Simulation summary

GAM run on MgSe₃TeZn₃ [P3m1], Bi atom occupying a Te lattice site, 1 in 4 (remark: doubtful: it includes the strain energy of another functional's geometry) finished: energy of substitution = 1.92 eV
LDA run on Sn₂Ta₅V [P4̄m2], Hf atom occupying a vanadium lattice site, 1 in 4 (remark: doubtful: it includes the strain energy of another functional's geometry) finished: energy of substitution = -0.27 eV
LAK run on GeSi₇Sn₆ [Imm2], Mg atom occupying a Sn lattice site (site 6 of 6), 1 in 12 (remark: doubtful: it includes the strain energy of another functional's geometry) finished: energy of substitution = 1.45 eV
PBEsol run on C₂Mo₃N₂Ti [P3m1], Si atom occupying a C lattice site (next to 3 Mo and 3 Ti), 1 in 8 finished: energy of substitution = 2.30 eV
r²SCAN+D3(BJ)-ATM run on high-temperature Ge₃Ru₂, Ti atom occupying a Ru lattice site (site 1 of 3), 1 in 16 (remark: doubtful: it includes the strain energy of another functional's geometry) finished: energy of substitution = 1.36 eV
HSE06 run on Ga₄NiRuY₂ [Amm2], La atom occupying an Y lattice site (next to 10 Ga and 3 Ni), 1 in 8 finished: energy of substitution = 0.40 eV
HSE06+D3(BJ) run on H2I3 [Fdd2], Te substituting for I (site 1 of 2), 1 in 18 (remark: doubtful: it includes the strain energy of another functional's geometry) finished: energy of substitution = -0.20 eV
r²SCAN run on Hg₇Se₃Te₄ [Cm], Ag atom occupying a Hg lattice site (site 6 of 7), 1 in 21 finished: energy of substitution = 0.54 eV
HSE06 run on AlRh₃ [I4/mmm], Hg atom occupying an Al lattice site, 1 in 8 finished: energy of substitution = 2.92 eV
PBEsol run on LuO₄V [C2/c], Pd atom occupying a Lu lattice site, 1 in 4 finished: energy of substitution = 10.55 eV
r²SCAN run on rock-salt PbSe, Na atom occupying a Pb lattice site, 1 in 16 finished: energy of substitution = -0.51 eV
vdW-DF3-opt1 run on InPt₂SrZn [I4̄m2], Cd atom occupying a Zn lattice site, 1 in 5 (remark: doubtful: it includes the strain energy of another functional's geometry) finished: energy of substitution = 0.18 eV
r²SCAN run on MgO₃V [Cmcm], Sb atom occupying a vanadium lattice site, 1 in 6 (remark: doubtful) finished: energy of substitution = 5.67 eV
HSE06 run on CdMgO₃Zn [C2/m], Ca atom occupying a Mg lattice site, 1 in 6 (remark: doubtful: it includes the strain energy of another functional's geometry) finished: energy of substitution = -0.58 eV
HSE06 run on PtPd9Sn2 [P4/mmm], Sb substituting for Sn, 1 in 8 (remark: doubtful: it includes the strain energy of another functional's geometry) finished: energy of substitution = 0.36 eV
BEEF-vdW run on ScTe₂Tl [R3̄m], Sb atom occupying a Te lattice site, 1 in 14 (remark: doubtful: it includes the strain energy of another functional's geometry) finished: energy of substitution = 1.45 eV
HSE06 run on Ir₃Ru [C2/m], In atom occupying an Ir lattice site (site 3 of 3), 1 in 24 finished: energy of substitution = 0.42 eV
r²SCAN+D3(BJ)-ATM+SOC run on BaCa₂Mg [P4/mmm], Zn atom occupying a Mg lattice site, 1 in 8 finished: energy of substitution = -0.18 eV
PBEsol run on AlCr₃Nb₂ [R3̄m], Cd atom occupying an Al lattice site, 1 in 4 finished: energy of substitution = 2.32 eV
PBEsol run on Ge₂PdSrZn [I4̄m2], In atom occupying a Pd lattice site, 1 in 5 (remark: doubtful) finished: energy of substitution = 1.15 eV
r²SCAN+rVV10 run on α-PbO2-type GeO₂, Pt atom occupying a Ge lattice site, 1 in 16 finished: energy of substitution = 3.89 eV
PBEsol run on Co₂FeNiSe₆ [R3], Pt atom occupying a Co lattice site (site 2 of 2), 1 in 6 finished: energy of substitution = 0.26 eV
vdW-DF2 run on Mg₃Nb₆O₁₁ [P3̄m1], Al atom occupying a Mg lattice site (6-fold site), 1 in 6 finished: energy of substitution = 0.74 eV
HSE06 run on ScNi5Al4 [P4/mmm], Mn substituting for Ni (14-fold site), 1 in 20 finished: energy of substitution = 2.33 eV